{"formula": "NH2NH adsorbed on Rh(211) precovered with 1.7 (MeCp) per nm²", "case": "1.78 nm² cell", "xc": "optB88-vdW//rev-vdW-DF2", "remark": "the same calculation in rev-vdW-DF2 missed its lab check on clean surfaces; the layer has a lower arrangement that the search missed; the clean surface was searched harder than the layer; the clean surface's cell may differ in width", "ΔΔE_ads vs. clean surface (positive = weaker binding) [eV]": 0.19}